Calculated properties

With r²SCAN+D3(BJ)-ATM+SOC, we obtain for a neutral Ga monovacancy (VGa) (site 1 of 5) in Ga7AlSb8 (Pmm2) (32-atom host supercell, chemical potentials taken from the elemental phases) (remark: doubtful: it includes the strain energy of another functional's geometry) an E_f of 2.45 eV.
With PET-OMAD-S (machine-learned potential), we obtain for a neutral Ir-on-Zr antisite defect (IrZr) in ZrTaIr2 (P4/mmm) (32-atom host supercell, chemical potentials taken from the elemental phases) an E_f of -0.17 eV.
Calculations on a neutral Al monovacancy (VAl) (site 3 of 4) in ScAlN2 (Pm) (32-atom host supercell, chemical potentials taken from the elemental phases) with OFR2 (remark: doubtful: it includes the strain energy of another functional's geometry) yield an E_f of 8.30 eV.
Calculations on a neutral Cd-on-Ga antisite defect (CdGa) in CdGa2SiO6 (P-3m1) (40-atom host supercell, chemical potentials taken from the elemental phases) with r²SCAN+D3(BJ)-ATM yield an E_f of 4.22 eV.
Calculations on a neutral Ti monovacancy (VTi) in TiNb3C2N2 (R3m) (32-atom host supercell, chemical potentials taken from the elemental phases) with PBEsol yield an E_f of 5.19 eV.
Calculations on a neutral In monovacancy (VIn) (site 4 of 6) in In6P2As3Sb (P3m1) (36-atom host supercell, chemical potentials taken from the elemental phases) with PBEsol yield an E_f of 0.28 eV.
With optB88-vdW, we obtain for a neutral Ta vacancy in TaNb2WS8 (P-6m2) (48-atom cell, from the pure elements) (remark: doubtful: it includes the strain energy of another functional's geometry) an E_f of 5.30 eV.
Calculations on a neutral Y interstitial in YScN2 (C2/m) (32-atom cell, from the pure elements) with MACE-MPA-0+D3(BJ) (machine-learned potential) yield an E_f of 6.65 eV.
Calculations on a neutral Sr monovacancy (VSr) (next to 1 S and 5 Se) in Sr4SSe3 (P2/c) (32-atom host supercell, chemical potentials taken from the elemental phases) with MACE-MPA-0 (machine-learned potential) yield an E_f of 4.56 eV.
Calculations on a neutral Ga monovacancy (VGa) (site 2 of 2) in Ga3Al5As8 (Pmm2) (64-atom host supercell, chemical potentials taken from the elemental phases) with LDA (remark: doubtful: it includes the strain energy of another functional's geometry) yield an E_f of 3.90 eV.
With OFR2, we obtain for a neutral N interstitial in Mg9In2Sn (P4/mmm) (24-atom cell, from the pure elements) (remark: doubtful: it includes the strain energy of another functional's geometry) an E_f of -1.92 eV.
With r2SCAN, we obtain for a neutral Ga self-interstitial (Ga_i) in In4Ga2N5As (P1) (24-atom host supercell, chemical potentials taken from the elemental phases) (remark: doubtful: a label or description may not fit the structure that was computed) an E_f of 3.06 eV.
With MACE-MPA-0 (machine-learned potential), we obtain for a neutral S monovacancy (VS) in NiTeS2 (R-3m) (28-atom host supercell, chemical potentials taken from the elemental phases) an E_f of -0.05 eV.
Calculations on a neutral Hf monovacancy (VHf) (next to 4 Se and 2 Te) in HfSeTe (Cm) (27-atom host supercell, chemical potentials taken from the elemental phases) with optB88-vdW (remark: doubtful: it includes the strain energy of another functional's geometry) yield an E_f of 5.52 eV.
Calculations on a neutral cobalt-on-samarium antisite defect in SmCoSi<sub>3</sub> (Fmm2) (30-atom cell, chemical potentials of the pure elements) with PBEsol yield an E_f of 4.01 eV.
Calculations on a neutral Zn interstitial in ZnO (Pbca) (32-atom cell, Zn-rich) with HSE06 (remark: doubtful: it includes the strain energy of another functional's geometry) yield an E_f of 3.49 eV.
With HSE06, we obtain for a neutral Nb vacancy (site 2 of 2) in TaNbP2 (C2) (36-atom cell, from the pure elements) (remark: doubtful: it includes the strain energy of another functional's geometry) an E_f of 5.43 eV.
With r2SCAN, we obtain for a neutral N interstitial in Mg4ZrNb3N8 (R-3m) (32-atom cell, from the pure elements) an E_f of 3.26 eV.
Calculations on a neutral Al monovacancy (VAl) (next to 7 Mo and 5 Nb) in Nb5Mo7Pt2Al2 (Pm) (32-atom host supercell, chemical potentials taken from the elemental phases) with PBEsol yield an E_f of 4.16 eV.
Calculations on a neutral O monovacancy (VO) (site 1 of 4) in Cd3Sn3WO12 (R3) (38-atom host supercell, chemical potentials taken from the elemental phases) with vdW-DF2 (remark: doubtful: it includes the strain energy of another functional's geometry) yield an E_f of 2.67 eV.
With r2SCAN, we obtain for a neutral Y vacancy (12-fold site) in Y6RuSb2 (P-62m) (27-atom cell, from the pure elements) an E_f of 2.03 eV.
Calculations on a neutral Br monovacancy (VBr) in TlGeF2Br (P-1) (30-atom host supercell, chemical potentials taken from the elemental phases) with r²SCAN+rVV10 (remark: doubtful: the cells may differ in a second way, such as a distortion that only some of them made, so their differences needn't come from the stated change) yield an E_f of 3.28 eV.
Calculations on a neutral O vacancy (site 2 of 3) in SrPbSn2O6 (Imm2) (30-atom cell, from the pure elements) with LDA (remark: doubtful: it includes the strain energy of another functional's geometry) yield an E_f of 4.30 eV.
Calculations on a neutral Ge monovacancy (VGe) (5-fold site) in Ca2Pt4CuGe3 (P-4m2) (30-atom host supercell, chemical potentials taken from the elemental phases) with r²SCAN+SOC (remark: doubtful: it includes the strain energy of another functional's geometry) yield an E_f of 2.09 eV.
Calculations on a neutral B vacancy (5-fold site) in CsB3H8 (Cmcm) (72-atom cell, from the pure elements) with r2SCAN (remark: doubtful: it includes the strain energy of another functional's geometry) yield an E_f of 2.27 eV.
Calculations on a neutral Ta-on-Mo antisite in TaMoCN (P-3m1) (32-atom cell, from the pure elements) with r²SCAN+rVV10 yield an E_f of -0.90 eV.
Calculations on a neutral Cs vacancy in CsAuCdSe2 (C2/m) (30-atom cell, from the pure elements) with mBEEF (remark: doubtful: it includes the strain energy of another functional's geometry) yield an E_f of 3.32 eV.
Calculations on a neutral Zn-on-Pt antisite defect (ZnPt) (site 1 of 3) in Sr2Pt4Zn3Al (P-4m2) (40-atom host supercell, chemical potentials taken from the elemental phases) with WC (remark: doubtful: it includes the strain energy of another functional's geometry) yield an E_f of 1.19 eV.
With PET-OMAD-S (machine-learned potential), we obtain for a neutral Zr monovacancy (VZr) in Zr6BI12 (R-3) (38-atom host supercell, chemical potentials taken from the elemental phases) an E_f of 2.97 eV.
Calculations on a neutral Ga monovacancy (VGa) in ZrPtGa (P63/mmc) (36-atom host supercell, chemical potentials taken from the elemental phases) with HSE06 (remark: doubtful: it includes the strain energy of another functional's geometry) yield an E_f of 2.75 eV.
Calculations on a neutral N monovacancy (VN) (site 5 of 5) in Hf3Zr3CN5 (P3m1) (36-atom host supercell, chemical potentials taken from the elemental phases) with r2SCAN (remark: doubtful) yield an E_f of 3.41 eV.
With PBEsol, we obtain for a neutral Pt monovacancy (VPt) (next to 1 Fe, 7 Ni and 4 Pt) in FePt6Ni5 (Cmmm) (36-atom host supercell, chemical potentials taken from the elemental phases) an E_f of 2.04 eV.